HSE06 on r2SCAN geometries run on amorphous In-Ga-Zn oxide (In:Ga:Zn = 1:1:2), O atom (bonded to 2 In and 1 Zn at 1.89 to 2.13 Å), defect-free, quenched sample 8 (remark: such values missed their lab check; a learned potential made the glass) finished: ¹⁷O quadrupole coupling C_Q (eQV_zz/h) = 4.09 MHz
rev-vdW-DF2 run on reaction Al(CH3)2Cl* → Al(CH3)2* + Cl* on Al-terminated θ-CuAl2(001) precovered with 2.2 dmap per nm², 1.83 nm² cell, dmap: 1-dimethylamino-2-propoxide (remark: the surface itself rearranges; getting through the layer probably has a higher barrier) finished: Al–Cl distance in the transition state, breaking bond = 2.94 Å, magnitude of the TS imaginary frequency with the slab atoms held fixed = 70 cm-1, zero-point energy correction to the forward activation energy = -0.02 eV
DD-PBE0 on HSE06 geometries run on wurtzite ZnO (#186), V_Zn-Ag_Zn pair, charge state 0, total spin 1/2, point group approx. Cs finished: spin population summed over all Ag atoms = 0.00 electrons, spin population summed over all O atoms = 0.99 electrons, spin population summed over all Zn atoms = 0.01 electrons
r2SCAN+rVV10 on rescaled r2SCAN geometries run on Ti (#194), Cl–vacancy complex, vacancies in thermal equilibrium, Cl2 partial pressure of 1 bar, neglecting compound formation (remark: not checked against measurements) finished: log₁₀ ceq (dissolved Cl atoms per host atom, T = 100 °C) = -9.9, log₁₀ ceq (dissolved Cl atoms per host atom, T = 400 °C) = -7.1, log₁₀ ceq (dissolved Cl atoms per host atom, T = 800 °C) = -5.8
r2SCAN+rVV10 with HSE06 band edges run on tellurobismuthite (Bi2Te3), Ni_Bi center (remark: a charge may not be stable; this method missed its lab check) finished: most positive stable charge = 1 e
HSE06 on r2SCAN geometries run on non-crystalline In–Ga–Zn oxide with [In]:[Ga]:[Zn] = 1:2:1, O atom (bonded to 2 Ga and 1 Zn; to 2 Ga and 2 Zn without the defect; 3.46 Å from the defect) at an O vacancy with one H 3.3 Å away (charge -1; as H on metal; the missing O was bonded to 2 Ga and 1 Zn; the metals nearest to the vacant site are In at 1.5 Å, Ga at 1.8 Å, Zn at 2.1 Å, In at 3.2 Å and Ga at 3.3 Å) (remark: such values missed their lab check; a learned potential made the glass; metals trap two of the electrons, and in HSE06 such forms are almost never as stable as charge +1) finished: ¹⁷O quadrupole coupling C_Q (eQV_zz/h) = 4.48 MHz
HSE06 ΔSCF on r2SCAN geometries run on bixbyite In2O3 (Ia-3), Hf on In's site next to Zn on In's site, charge 0, on the In site with 6 O at 2.13 to 2.23 Å and the In site with 6 O at 2.18 Å, atom: O with 1 Hf at 2.12 Å, 2 In at 2.13 to 2.19 Å and 1 Zn at 2.24 Å, 2.1 Å from the defect (remark: such values missed their lab check) finished: O 1s core-level shift relative to the perfect crystal = -0.10 eV
RPBE on r2SCAN geometries run on added Sn atom in a-W50Si20N30, largest interstitial voids as initial sites, relaxed, arithmetic mean over sites (remark: the same calculation in r2SCAN missed its lab check; a learned potential made the glass; other atoms move most in some hops; single hops understate the barrier to diffusion) finished: Em of the easiest single hop = 1.99 eV, solution energy at the easiest hop's saddle against bulk Sn = 3.77 eV
DD-PBE0 on HSE06 geometries run on hexagonal La2O3 (P-3m1), Al on La's site next to Al on La's site, charge +1, spin 1/2, about C1 symmetry, nucleus: Al with 4 O at 1.77 to 1.85 Å and 1 Al at 2.65 Å, part of the defect, 3.35 Å from the atom with the most spin (remark: the isotropic part lacks core polarization) finished: ²⁷Al isotropic hyperfine coupling constant = -1.72 MHz, ²⁷Al anisotropic hyperfine constant b (A∥ = a + 2b) = 0.50 MHz
r2SCAN+rVV10 run on La- and H-doped o-HfO2 (Pca2₁), La on 3.12% of cation sites and H on 1.56% of anion sites, zero stress, single Hf31LaO63H SQS, homogeneous polarization switching via Pbcm, O ions crossing the cation planes (remark: not checked against measurements) finished: ferroelectric switching energy barrier = 164.2 meV per formula unit, energy of the switched state referenced to the as-built state, dopants staying on the same sites = -0.1 meV per formula unit, spontaneous polarization Ps (half the switched charge along c) = 67.3 μC cm⁻²
r2SCAN+rVV10 run on α-cristobalite SiO2(101) surface with 4.9 single silanol groups per nm², loss peak (mostly the O-H stretch of weakly hydrogen-bonded OH bonded to Si; the lower in wavenumber of 2 such) in the infrared difference spectrum (after less before, reacting groups only, field normal to the surface, 20 cm-1 line width) of the step O-H* + Ru(EtCp)(dmpd) → O-Ru(EtCp)* + Hdmpd (dmpd = 2,4-dimethylpentadienyl), 1.6 nm² per periodic cell (remark: not checked against measurements; the product may have lower forms) finished: equivalent single-line IR intensity of the bleach (peak-height basis, per cell) = 18 km/mol
r2SCAN+rVV10//rev-vdW-DF2 run on reaction Hf(NH2)CpCl* → Hf(NH2)(Cp)* + Cl* on Hf/N-terminated HfN(100) (remark: the same calculation in rev-vdW-DF2 missed its lab check) finished: ETS − EIS, with the adsorbed reactant as initial state = 0.42 eV
HSE run on S-site Pt in free-standing 1T-HfS2 single layer (remark: such sites, shapes and spins missed their lab check) finished: spin magnetic moment per supercell, charge state +2 = 0.0 μ_B, shortest Pt–S interatomic distance at charge +2 = 2.40 Å, Bader partial charge on the Pt atom, cell charge +2 = -0.39 e, spin magnetic moment per supercell, charge state 0 = 0.0 μ_B, shortest Pt–Hf interatomic distance at charge 0 = 2.64 Å, Bader partial charge on the Pt atom, cell charge 0 = -0.97 e
r²SCAN run on amorphous In-Ga oxide (In:Ga = 3:1), O atom (bonded to 4 In; 3.29 Å from the defect) at an O vacancy holding one H (charge +1; as H on metal; the missing O was bonded to 4 In; nearest metals In at 2.2 Å, In at 2.3 Å, In at 2.3 Å, In at 2.4 Å and In at 3.6 Å) (remark: not checked against measurements; a learned potential made the glass; without the cell's charged background, about 0.2 eV higher per unit of positive charge; with the core hole its sign may differ) finished: initial-state O 1s binding energy relative to the average for oxygen in the defect-free film = -0.11 eV, initial-state O 1s core-level shift (CLS) from the same atom's binding energy in the pristine structure = -0.01 eV
LAK with a full core hole on r2SCAN geometries run on amorphous indium-gallium oxide (2:1 In:Ga), O atom (neighbours Ga at 1.86 Å (which has 4 O), Ga at 1.92 Å (4 O), Ga at 1.95 Å (5 O)), quenched sample no. 1, free of defects, convolved with a 1 eV broadening function, energies calibrated on the observed peak of ZnO (remark: not checked against measurements; a learned potential made the glass) finished: O K-edge XAS cross section at the maximum of the sole peak = 1.62 Mb
harmonic transition-state theory on r2SCAN+rVV10//rev-vdW-DF2 run on the reaction HCHO* → CH2* + O* on Ru(0001) precovered with 9.8 CO per nm², 1.02 nm² cell (remark: the same calculation in rev-vdW-DF2 missed its lab check on clean surfaces' barriers; any barrier to entering the layer is left out) finished: log10(reaction probability per collision from the gas) at 300 °C, site blocking by the layer ignored = -2.1
r²SCAN run on V_O near the a-SiO2/a-InGaZnO4 interface, model 2, z = 3.2 Å into amorphous InGaZnO4, with z = 0 at interface 1 (remark: one site in one model; shallow levels aren't counted; the defect moves or rebonds away from this site; a lower state of another sort isn't counted; a lower structure may be missing) finished: equilibrium charge state over the entire bandgap of amorphous InGaZnO4 = 2 e
r2SCAN molecular dynamics run on (2×1)-reconstructed Si0.5Ge0.5(100) surface with every dimer atom capped by a single Cl, one impact of a neutral 25 eV Xe atom, incident along the surface normal, on a trajectory passing 0.53 Å from the Cl atom 2.0 Å above the top and 1.22 Å from the Ge atom at the top, substrate at 0 K, depth measured down from the topmost host atom, negative above it (remark: one trajectory, not a mean) finished: E_kin of the projectile at 1.3 fs = 25.02 eV, E_kin of the projectile at 11.6 fs = 24.99 eV, E_kin of the projectile at 22.3 fs = 24.45 eV, E_kin of the projectile at 33.4 fs = 21.23 eV, E_kin of the projectile at 46.2 fs = 11.72 eV, E_kin of the projectile at 67.8 fs = 3.94 eV
optB86b-vdW on r2SCAN geometries run on AuAl2 (#225), Ti_Au center (remark: not checked against measurements) finished: heat of solution of titanium (references: bulk Ti and bulk Au) = 3.39 eV
r2SCAN molecular dynamics run on (100)-oriented Si slab with a 2×1 reconstruction and every dimer atom singly terminated by H, one impact of a neutral 25 eV Kr atom, polar angle 0°, aim 0.1 Å from highest Si, trajectory clearing H at 1.4 Å above the top by 0.58 Å and Si at the top by 0.10 Å, T_slab = 0 K, depth origin at the host's highest atom, positive downward (remark: one trajectory, not a mean) finished: ΔE_pot(t = 435.9 fs) = 13.11 eV
PBEsol on HSE06 geometries run on wurtzite AlN (#186), V_N-Mg_Al pair, charge -1, spin 1/2, about Cs symmetry, nucleus: Al with 4 N at 1.88 to 1.89 Å, 3.04 Å from the atom with the most spin finished: ∫(ρ↑ − ρ↓) dV over the atom's Voronoi cell = 0.009 electrons
HSE06 on r2SCAN geometries run on non-crystalline In–Ga–Zn oxide with [In]:[Ga]:[Zn] = 5:1:3, O atom (bonded to 4 In at 2.06 to 2.36 Å), quenched sample no. 6, free of defects (remark: such values missed their lab check; a learned potential made the glass) finished: ¹⁷O quadrupole coupling C_Q (eQV_zz/h) = 1.67 MHz
rev-vdW-DF2 run on diffusion of the interstitial H along the coincidence interface of Al-terminated θ-CuAl2(001) with two sheets of graphene, matched at 3:20 surface cells, rotated by 15°, graphene strained by 3.5% and -0.4% (remark: the same calculation in r2SCAN missed its lab check; an idealized interface) finished: energy barrier to migration along [010] = 0.48 eV, energy barrier to migration along [-100] = 0.48 eV, lowest activation energy for migration along the boundary minus that in the bulk = 0.33 eV, migration barrier in the easiest direction minus the bulk's, plus the segregation energy = 0.00 eV
HSE06-D3(BJ)//r2SCAN+rVV10 run on crystalline InF3 (R-3c), etch reaction InF3(s) + 2 H2O(g) → InF(OH)2(g) + 2 HF(g) (remark: only r2SCAN+rVV10 has a lab check's verdict) finished: overall reaction energy, normalised to the number of atoms removed = 3.79 eV
LDA run on coherent, periodic (111) multilayer of perovskite-phase BaTiO3 and BaSnO3, alternating layers 3 and 1 cation planes thick, mechanically free (remark: not checked against measurements) finished: energy measured from the phase-separated perovskites 0.75 BaTiO3 + 0.25 BaSnO3 = -8.6 meV per formula unit
HSE06+D3(BJ) run on a Se vacancy with added NH near the interface of amorphous HfO2 on monolayer WSe2, 1.6 Å into the monolayer WSe2 from interface 1 (remark: one site in one model; the passivant doesn't stay bonded at the defect) finished: M_tot (spin) for charge state +2 = 0.00 μ_B
PBEsol on rescaled r2SCAN geometries run on IrO2 (#136), He_i center, He(g) → He at the minimum-energy site, neighbors: 6 O, 2 Ir (remark: not checked against measurements) finished: solution energy without ZPE correction = 2.01 eV, ZPE-corrected solution energy (ZPE from r2SCAN) = 2.12 eV
optB88-vdW//rev-vdW-DF2 run on CH3N(CH3)CH2CHCH2 adsorbate on Ni2Al3(10-11), Al-terminated (remark: the same calculation in rev-vdW-DF2 missed its lab check on binding energies) finished: harmonic Gibbs free energy of adsorption at 10 Pa and 200 °C = -1.14 eV, harmonic Gibbs free energy of adsorption at 10 Pa and 300 °C = -0.82 eV, harmonic Gibbs free energy of adsorption at 10 Pa and 400 °C = -0.51 eV
r²SCAN run on amorphous indium-zinc oxide (1:5 In:Zn), Zn atom (bonded to 3 O; to 4 O without the defect; 3.78 Å from the defect) at an O vacancy (charge 0; the missing O was bonded to 1 In and 3 Zn; nearest metals Zn at 1.7 Å, Zn at 1.7 Å, Zn at 1.7 Å, In at 2.5 Å and In at 3.4 Å) (remark: not checked against measurements; a learned potential made the glass; with the core hole its sign may differ) finished: initial-state Zn 1s binding energy relative to the average for zinc in the defect-free film = 0.74 eV, initial-state Zn 1s core-level shift (CLS) from the same atom's binding energy in the pristine structure = 0.45 eV
HSE run on (Ga2Al)≡N• dangling bond near the Si3N4/polar Al0.25Ga0.75N interfaces, 0.9 Å into the Al0.25Ga0.75N from interface 2, the N face, (000-1), of Al0.25Ga0.75N against Si3N4, total charge 0, reaction: N-H + H′2 → N-H′ + HH′ (remark: one path at one site in one model; not checked against measurements) finished: IS energy vs. isolated neutral passivated site + H2(g) = 0.21 eV, energy at the top of the reaction barrier, taking the isolated uncharged passivated site plus H2 in vacuum as zero = 2.31 eV, energy of the final state with respect to the neutral passivated site alone and a free H2 molecule = 0.21 eV
RPBE//rev-vdW-DF2 run on decomposition of SiH3Br* to SiH2Br* and H* on the Sc/Si-terminated (010) surface of ScSi indexed with c < a < b (remark: it probably has a faster way to split; no saddle was found on the path) finished: forward barrier on the proposed reaction coordinate, measured from the adsorbed reactant = 0.00 eV, peak energy of the proposed reaction pathway with respect to the gaseous reactant = -0.94 eV
r²SCAN run on Ru2Al3 (#139), isolated 0.22 nm thick (110) slab, 1-atomic-layer slab, [1-1-1] transport direction, 300 K (remark: not checked against measurements; magnetic here, unlike the bulk, perhaps spuriously) finished: ballistic conductance per unit width at E − EF = -0.2 eV = 2.64 G₀/nm, ballistic conductance per unit width at E − EF = -0.1 eV = 2.67 G₀/nm, ballistic conductance per unit width at E − EF = +0.1 eV = 2.42 G₀/nm, ballistic conductance per unit width at E − EF = +0.2 eV = 2.34 G₀/nm